Calculated properties

[RPBE] ZrWGe [Ima2, No. 46]: volume = 18.0 Å³ per atom